Computed values

| Compound | Space group | Case | Method | Remark | Result |
|---|---|---|---|---|---|
| SiO$_2$ on (1$\bar{1}$00) 4H-SiC | - | Si atom (bonded to 1 O at 1.76 Å and 3 C at 1.81 Å; 0.0 Å from the defect's centre; 0.6 Å into the 4H-SiC from the interface) at a Si dangling bond (backed by three C) (charge +1; 0.6 Å into the 4H-SiC from the interface) in a stack | PBEsol ΔSCF on HSE06 geometries | atoms' shifts narrowly missed their lab check; one small model of the interface; the frozen core made Si's shifts 12% too large in test molecules | core-level Si 2p binding-energy shift (relative to the mean line inside the 4H-SiC without the defect) 1.54 eV; initial-state part of the Si 2p shift (relative to the mean line inside the 4H-SiC without the defect) 1.37 eV; final-state (screening) part of the Si 2p shift (relative to the mean line inside the 4H-SiC without the defect) 0.17 eV |
| nitrided SiO$_2$ on (001) silicon | - | Si atom (bonded to 1 H at 1.52 Å, 1 O at 1.65 Å and 2 Si at 2.33 to 2.34 Å; bonded to the added H; 1.3 Å into the Si from the interface) at a regular Si-Si bond with added H and OH (charge 0; 1.0 Å into the Si from the interface) in a stack | HSE06 ΔSCF | atoms' shifts narrowly missed their lab check; one small model of the interface; the frozen core made Si's shifts 12% too large in test molecules | core-level Si 2p binding-energy shift (relative to the mean line inside the Si without the defect) 1.21 eV |
| SiO$_2$/Si$_{0.75}$Ge$_{0.25}$(001) stack with the Si$_{0.75}$Ge$_{0.25}$ coherently strained to silicon | - | Si atom (bonded to 3 O at 1.63 to 1.66 Å and 1 Si at 2.56 Å; 1.4 Å from the defect's centre; 3.2 Å into the amorphous SiO2 from the interface) at an O vacancy (charge 0; 2.2 Å into the amorphous SiO2 from the interface) in a stack | PBEsol ΔSCF on HSE06 geometries | atoms' shifts narrowly missed their lab check; one small model of the interface; the alloy is an ordered stand-in; the frozen core made Si's shifts 12% too large in test molecules | core-level Si 2p binding-energy shift (relative to the same atom without the defect) -0.77 eV; initial-state part of the Si 2p shift (relative to the same atom without the defect) -0.05 eV; final-state (screening) part of the Si 2p shift (relative to the same atom without the defect) -0.72 eV |
| amorphous SiO$_2$/amorphous InGaZnO$_4$ heterostructure | - | Si atom (bonded to 3 O at 1.58 to 1.69 Å and 1 Si at 2.39 Å; 1.4 Å from the defect's centre; 2.0 Å into the amorphous SiO2 from the interface) at an O vacancy (charge 0; 3.2 Å into the amorphous SiO2 from the interface) in a stack | PBEsol ΔSCF on HSE06 geometries | atoms' shifts narrowly missed their lab check; one small model of the interface; the frozen core made Si's shifts 12% too large in test molecules | core-level Si 2p binding-energy shift (relative to the same atom without the defect) -0.53 eV; initial-state part of the Si 2p shift (relative to the same atom without the defect) -0.11 eV; final-state (screening) part of the Si 2p shift (relative to the same atom without the defect) -0.42 eV |
| Si$_4$O$_5$N$_2$-on-silicon system with (001) substrate orientation | - | Si atom (bonded to 1 F at 1.62 Å, 1 O at 1.62 Å and 2 Si at 2.32 to 2.35 Å; bonded to the added F; 1.1 Å into the Si from the interface) at a regular Si-Si bond with added F (charge 0; spin moment 1 μB; 0.9 Å into the Si from the interface) in a stack | HSE06 ΔSCF | atoms' shifts narrowly missed their lab check; one small model of the interface; the mean of any spin-split line; a bond of the stack has broken; the frozen core made Si's shifts 12% too large in test molecules | core-level Si 2p binding-energy shift (relative to the mean line inside the Si without the defect) 1.92 eV |
| SiO2 on Si3N4 | - | Si atom (bonded to 3 O at 1.65 to 1.68 Å and 1 Si at 2.38 Å; 1.3 Å from the defect's centre; 1.5 Å into the amorphous SiO2 from the interface) at an O vacancy (charge -1; spin moment 1 μB; 0.4 Å into the amorphous SiO2 from the interface) in a stack | HSE06 ΔSCF | atoms' shifts narrowly missed their lab check; one small model of the interface; the mean of any spin-split line; the carrier is trapped on other atoms nearby; the frozen core made Si's shifts 12% too large in test molecules; includes this model's interface dipole | core-level Si 2p binding-energy shift (relative to the mean line inside the amorphous Si3N4 without the defect) 0.37 eV |
| HfO$_2$/SiO$_2$ on s-Si$_{0.75}$Ge$_{0.25}$(001) (pseudomorphic to Si) | - | Si atom (bonded to 1 H at 1.49 Å, 2 Si at 2.35 to 2.36 Å and 1 Ge at 2.40 Å; bonded to the added H; 1.5 Å into the Si0.75Ge0.25 from the Si0.75Ge0.25/SiO2 interface at the channel's upper face) at a Si vacancy with added H (charge 0; spin moment 1 μB; 2.7 Å into the Si0.75Ge0.25 from the Si0.75Ge0.25/SiO2 interface at the channel's upper face) in a stack | r2SCAN ΔSCF on HSE06 geometries | atoms' shifts narrowly missed their lab check; one small model of the interface; the alloy is an ordered stand-in; the mean of any spin-split line; the frozen core made Si's shifts 12% too large in test molecules | core-level Si 2p binding-energy shift (relative to the mean line inside the Si0.75Ge0.25 without the defect) -0.12 eV |
| amorphous HfO$_2$/amorphous SiO$_2$ heterostructure | - | Si atom (bonded to 4 O at 1.58 to 1.77 Å; 2.4 Å from the defect's centre; 5.3 Å into the amorphous SiO2 from the other interface) at interstitial H (charge +1; 5.7 Å into the amorphous SiO2 from the interface) in a stack | PBEsol ΔSCF on HSE06 geometries | atoms' shifts narrowly missed their lab check; one small model of the interface; the frozen core made Si's shifts 12% too large in test molecules | core-level Si 2p binding-energy shift (relative to the mean line inside the amorphous SiO2 without the defect) 1.61 eV; initial-state part of the Si 2p shift (relative to the mean line inside the amorphous SiO2 without the defect) 1.64 eV; final-state (screening) part of the Si 2p shift (relative to the mean line inside the amorphous SiO2 without the defect) -0.03 eV |
| 4H-SiC | - | substitutional Ti on the Si site neighboring a C vacancy, 4H polytype, charge -2, on the C site with 4 Si at 1.88 to 1.90 Å and the Si site with 4 C at 1.88 to 1.89 Å, atom: Si with 3 C at 1.92 to 1.96 Å and 1 Ti at 2.64 Å, 1.8 Å from the defect | PBEsol ΔSCF on r2SCAN geometries | such values missed their lab check; the frozen core may make Si's shifts 10 to 20% too large | core-level Si 2p binding-energy shift (relative to the same site in the perfect crystal) -1.53 eV; core-level Si 2p binding-energy shift (relative to the mean over Si's sites in the perfect crystal) -1.55 eV |
| bixbyite Y$_2$O$_3$ | - | substitutional Ge on the Y site neighboring substitutional Si on the Y site, charge 0, on the Y site with 6 O at 2.25 to 2.33 Å and the Y site with 6 O at 2.28 Å, atom: Si with 4 O at 1.65 to 1.69 Å, part of the defect | r2SCAN ΔSCF | such values missed their lab check; the frozen core may make Si's shifts 10 to 20% too large | core-level Si 2p binding-energy shift (relative to Si on Y's site at charge +1) -0.45 eV; initial-state part of the Si 2p shift (relative to Si on Y's site at charge +1) -0.46 eV; final-state (screening) part of the Si 2p shift (relative to Si on Y's site at charge +1) 0.01 eV |
| Si$_3$N$_4$-on-silicon system with (001) substrate orientation | - | Si atom (bonded to 4 Si at 2.35 to 2.38 Å; 3.8 Å from the defect's centre; 9.3 Å into the Si from the interface) at a Si vacancy (charge 0; 9.3 Å into the Si from the interface) in a stack | PBEsol ΔSCF on HSE06 geometries | atoms' shifts narrowly missed their lab check; one small model of the interface; the frozen core made Si's shifts 12% too large in test molecules | core-level Si 2p binding-energy shift (relative to the mean line inside the Si without the defect) -0.13 eV; initial-state part of the Si 2p shift (relative to the mean line inside the Si without the defect) -0.05 eV; final-state (screening) part of the Si 2p shift (relative to the mean line inside the Si without the defect) -0.08 eV |
| pseudomorphic Si0.75Ge0.25 on Si(001) | - | Si atom (bonded to 3 Si at 2.35 Å and 1 Ge at 2.39 Å; 2.4 Å from the defect's centre; 7.6 Å into the Si0.75Ge0.25 from the other interface) at interstitial H (charge -1; 7.8 Å into the Si0.75Ge0.25 from the interface) in a stack | HSE06 ΔSCF | atoms' shifts narrowly missed their lab check; one small model of the interface; the frozen core made Si's shifts 12% too large in test molecules | core-level Si 2p binding-energy shift (relative to the same atom without the defect) -0.33 eV |
| SiO$_2$/GaN(1$\bar{1}$00) interface | - | Si atom (bonded to 4 O at 1.60 to 1.75 Å; 2.7 Å from the defect's centre; 2.7 Å into the amorphous SiO2 from the interface) at an O vacancy (charge +2; 4.3 Å into the amorphous SiO2 from the interface) in a stack | r2SCAN ΔSCF on HSE06 geometries | atoms' shifts narrowly missed their lab check; one small model of the interface; the frozen core made Si's shifts 12% too large in test molecules | core-level Si 2p binding-energy shift (relative to the mean line inside the amorphous SiO2 without the defect) 1.52 eV |
| o-Hf$_{0.5}$Zr$_{0.5}$O$_2$(100) on a-SiO$_2$ | - | Si atom (bonded to 3 O at 1.60 to 1.63 Å and 1 Si at 2.38 Å; 1.4 Å from the defect's centre; 4.9 Å into the amorphous SiO2 from the interface) at an O vacancy (charge 0; 5.7 Å into the amorphous SiO2 from the interface) in a stack | HSE06 ΔSCF | atoms' shifts narrowly missed their lab check; one small model of the interface; the alloy is an ordered stand-in; the frozen core made Si's shifts 12% too large in test molecules | core-level Si 2p binding-energy shift (relative to the mean line inside the amorphous SiO2 without the defect) -0.98 eV |
| amorphous SiO$_2$ film on a monolayer of MoS$_2$ | - | Si atom (bonded to 3 O at 1.59 to 1.60 Å and 1 S at 2.33 Å; 2.6 Å from the defect's centre; 1.4 Å into the amorphous SiO2 from the interface) at an O vacancy (charge +2; 1.8 Å into the amorphous SiO2 from the interface) in a stack | PBEsol ΔSCF on HSE06+D3(BJ) geometries | atoms' shifts narrowly missed their lab check; one small model of the interface; includes a wider rearrangement of the stack; the frozen core made Si's shifts 12% too large in test molecules | core-level Si 2p binding-energy shift (relative to the mean line inside the amorphous SiO2 without the defect) 0.52 eV; initial-state part of the Si 2p shift (relative to the mean line inside the amorphous SiO2 without the defect) 1.73 eV; final-state (screening) part of the Si 2p shift (relative to the mean line inside the amorphous SiO2 without the defect) -1.21 eV |
| zinc-blende GaP | - | substitutional N on the P site neighboring substitutional Si on the Ga site, charge -1, atom: Si with 1 N at 1.72 Å, 2 P at 2.41 Å and 1 Ga at 2.48 Å, part of the defect | HSE06 ΔSCF on r2SCAN geometries | such values missed their lab check; one k-point can split like atoms by about 0.3 eV; the frozen core may make Si's shifts 10 to 20% too large | core-level Si 2p binding-energy shift (relative to Si on Ga's site at charge +1) -1.19 eV |
| amorphous Al$_2$O$_3$/amorphous SiO$_2$ heterostructure | - | Si atom (bonded to 4 O at 1.56 to 1.77 Å; 2.7 Å from the defect's centre; 1.2 Å into the amorphous SiO2 from the interface) at an O vacancy (charge +2; 2.9 Å into the amorphous SiO2 from the interface) in a stack | r2SCAN ΔSCF on HSE06 geometries | atoms' shifts narrowly missed their lab check; one small model of the interface; the frozen core made Si's shifts 12% too large in test molecules | core-level Si 2p binding-energy shift (relative to the same atom without the defect) 2.09 eV |
| CuAu-I ordered GaInAs$_2$ | P$\bar{4}$m2, tetragonal | substitutional Si on the In site neighboring a H interstitial, In and Ga in alternate (001) planes (the real alloy is mostly random), charge 0, atom: Si with 1 H at 1.52 Å and 4 As at 2.39 to 2.91 Å, part of the defect | HSE06 ΔSCF on r2SCAN geometries | such values missed their lab check; one k-point can split like atoms by about 0.3 eV; the frozen core may make Si's shifts 10 to 20% too large | core-level Si 2p binding-energy shift (relative to Si on Ga's site at charge +1) -0.77 eV |
| Si$_3$N$_4$/GaN structure with polar interfaces | - | Si atom (bonded to 4 N at 1.72 to 1.94 Å; 0.0 Å from the defect's centre; 0.6 Å into the amorphous Si3N4 from the interface at the N face (000-1) of GaN) at a Si dangling bond (backed by three N) (charge +1; 0.6 Å into the amorphous Si3N4 from the interface at the N face (000-1) of GaN) in a stack | PBEsol ΔSCF on HSE06 geometries | atoms' shifts narrowly missed their lab check; one small model of the interface; the frozen core made Si's shifts 12% too large in test molecules | core-level Si 2p binding-energy shift (relative to the same atom without the defect) 0.94 eV; initial-state part of the Si 2p shift (relative to the same atom without the defect) 1.10 eV; final-state (screening) part of the Si 2p shift (relative to the same atom without the defect) -0.16 eV |
| amorphous SiO$_2$ film with Ru(0001) top and bottom electrodes and 1.1 × 10¹⁴ cm⁻² of extra oxygen | - | Si atom (bonded to 3 O at 1.65 to 1.67 Å and 1 N at 1.65 Å; bonded to the added N; 5.4 Å into the amorphous SiO2 from the electrode's outer plane) at N on O's site (4.4 Å into the amorphous SiO2 from the electrode's outer plane) in a stack | PBEsol ΔSCF on r2SCAN geometries | atoms' shifts narrowly missed their lab check; one small model of the interface; the shift's zero is unsure by a few tenths of an eV; the frozen core made Si's shifts 12% too large in test molecules | core-level Si 2p binding-energy shift (relative to the mean line 3 to 5.5 Å from the metal in the amorphous SiO2 without the defect) -2.34 eV; initial-state part of the Si 2p shift (relative to the mean line 3 to 5.5 Å from the metal in the amorphous SiO2 without the defect) -1.41 eV; final-state (screening) part of the Si 2p shift (relative to the mean line 3 to 5.5 Å from the metal in the amorphous SiO2 without the defect) -0.93 eV |
| Si3N4 on the polar faces of Al0.25Ga0.75N | - | Si atom (bonded to 4 N at 1.73 to 1.80 Å; 1.8 Å from the defect's centre; 1.2 Å into the amorphous Si3N4 from the interface at the N face (000-1) of Al0.25Ga0.75N) at an N dangling bond (backed by two Ga and one Al) (charge +1; 0.6 Å into the Al0.25Ga0.75N from the interface at the N face (000-1) of Al0.25Ga0.75N) in a stack | r2SCAN ΔSCF on HSE06 geometries | atoms' shifts narrowly missed their lab check; one small model of the interface; the defect has rebonded away from its first site; the frozen core made Si's shifts 12% too large in test molecules | core-level Si 2p binding-energy shift (relative to the same atom without the defect) 0.70 eV |
| wurtzite AlN | P63mc | Sc on Al's site next to Si on Al's site, charge +1, atom: Si with 4 N at 1.75 to 1.78 Å, part of the defect | r2SCAN ΔSCF | such values missed their lab check; the frozen core may make Si's shifts 10 to 20% too large | core-level Si 2p binding-energy shift (relative to Si on Al's site at charge +1) -0.13 eV; initial-state part of the Si 2p shift (relative to Si on Al's site at charge +1) -0.12 eV; final-state (screening) part of the Si 2p shift (relative to Si on Al's site at charge +1) -0.01 eV |